{"formula": "hexagonal Ti2AlC", "sg": "P63/mmc", "case": "diffusion of interstitial Li", "xc": "r2SCAN", "lithium Bader net charge in the minimum-energy state [e]": 0.77, "m_Li, lowest-energy state [μ_B]": 0, "defect-induced volume change upon relaxation, lowest-energy state [Å³]": 8.8, "minimum Li-Al distance in the ground state [angstrom]": 2.22, "minimum Li-Ti distance in the ground state [angstrom]": 2.86}
{"formula": "single interstitial Li atom in a-Ru37Ta37N26", "case": "relaxed from the largest voids, mean over sites", "xc": "r2SCAN", "remark": "a learned potential made the glass", "net atomic charge of Li at its resting site from Bader analysis [e]": 0.85, "Bader volume of Li at rest [Å³]": 2.7, "magnetic moment of Li at rest [μ_B]": 0, "minimum interatomic distance to Li at its resting site [angstrom]": 1.92}
{"formula": "cubic ScAl", "sg": "Pm-3m", "case": "Li diffusing by the vacancy mechanism, on Al's site, paired with a vacancy of Al", "xc": "r2SCAN", "Bader charge on Li at the saddle point [e]": 0.82, "magnetic moment of Li at the transition state [μ_B]": 0, "relaxation volume ΔV_rel at the transition state [Å³]": 10.9, "d_min(Li-Sc) at the TS [angstrom]": 2.86, "d_min(Li-Al) at the TS [angstrom]": 3.16}
{"formula": "monoclinic HfO2", "sg": "P21/c", "case": "N on O's site next to interstitial Li, charge 0, on the O site with 4 Hf at 2.14 to 2.25 Å, atom: Li with 4 O at 1.82 to 2.15 Å, 1 N at 2.09 Å and 3 Hf at 2.40 to 2.81 Å, part of the defect", "xc": "r2SCAN", "ground-state q_Bader(Li) [e]": 0.82}